formula & theory & remark & reaction energy relative to isolated adsorbed species, without coadsorbate interactions [eV] \\
\hline
ring-opening step cyclo[CCCH2CH2CH(O)CCHCH]* -> CHCHCCH(O)CH2CH2CC* on the Ir(100) surface & RPBE//rev-vdW-DF2 & not checked against measurements & -0.90 \\
reaction (MeCp)* + O* → cyclo[C(CH2)CHCHCHCH]* + OH* on Rh(100) & r²SCAN+rVV10//rev-vdW-DF2 & not checked against measurements & -0.40 \\